Ca2VO3 (space group Immm), Cl substituting for O (site 1 of 2), 1 in 24
functional: HSE06
computed widest gap near the Fermi level: 1.813 eV
computed gap between filled and empty levels: 1.813 eV
net spin moment of the cell: 1 μB
largest spin moment on one atom: 2.837 μB

InS2Sc (space group R-3m), Pb_In, 1-in-7 replacement
functional: LDA
remark: doubtful
net spin moment of the cell: 0.332 μB
largest spin moment on one atom: 0.109 μB

Ir2Pt (space group I4/mmm), Pd substituting for Pt, 1 in 9
functional: HSE06
density of states within about 0.4 eV of the Fermi level: 0.888 states/eV per atom

TiVCrMn (space group F-43m), neutral Ti vacancy, 32-atom cell, from the pure elements
functional: PBEsol
formation energy: 3.90 eV

Ag3FS2SeTe (space group Cm)
functional: TASK
mean electron effective mass: 0.62 electron masses

Ta2W (space group P-3m1), (10-10) surface, 7.9 Å film
functional: HSE06
remark: doubtful: it includes the strain energy of another functional's geometry
surface energy: 3.40 J/m²

Pt4SSe6Te (space group Cm)
functional: HSE06
remark: doubtful
density of states within about 0.4 eV of the Fermi level: 0.126 states/eV per atom

AlC2Ta2Zr3 (space group P3m1), Zn_Al, 1-in-4 replacement
functional: PBEsol
substitution energy: 0.76 eV

C7GeSi6Sn2 (space group Cm), As_C (site 2 of 7), 1-in-14 replacement
functional: HSE06
remark: doubtful: the cell isn't fully relaxed
substitution energy: 3.15 eV

Ge7Nb10 (space group P-31m), Vac_Ge[0] (6-fold site), Ge-rich limit, 34-atom supercell
functional: PET-MAD-S 1.6 (machine-learned potential)
formation energy: 1.48 eV

CdGaInSe2Te2 (space group C2), Vac_Te[0], 35-atom supercell
functional: PBEsol
computed widest gap near the Fermi level: 1.072 eV
computed gap between filled and empty levels: 1.072 eV

MnNi4Pd4 (space group I4/mmm)
functional: HSE06
density of states within about 0.4 eV of the Fermi level: 0.314 states/eV per atom
spin polarisation near the Fermi level: -35.47 %
largest spin moment on one atom: 4.111 μB

InTa4 (space group C2/m), (100) facet, 13.5 Å thick
functional: r2SCAN
density of states within about 0.2 eV of the Fermi level: 1.070 states/eV per atom

BaCa2SrTe8 (space group P422)
functional: r2SCAN
mean electron effective mass: 0.43 electron masses

Cd4STe3 (space group Pmm2), Al_Cd (next to 4 Te), 1-in-16 replacement
functional: rMS-RPBEl
remark: doubtful: it includes the strain energy of another functional's geometry
substitution energy: 0.68 eV

TaTi4W13 (space group Cm), two widely spaced dopants
functional: PBEsol
remark: doubtful: the reference from which the result counts may be unsound
interaction energy of the pair (negative for attraction): 0.051 eV